Computed values

At the HSE06 with spin-orbit coupling level, rhombohedral CsTaI6 [R-3, No. 148] shows a HSE06 Rashba fraction of the CBM spin texture of 0.0 %, a valley splitting at the valence band maximum (HSE06) of 0.000 meV and a difference between the minimum direct gap and the fundamental gap (HSE06+SOC) of 0.07 eV.